Simulation summary

HSE06 run on La2SeSO6Cl2 in Pm (remark: doubtful: it includes the strain energy of another functional's geometry) finished: energy of mixing from LaSeO3Cl and LaSO3Cl in the P21/m structure = 0.890 meV/atom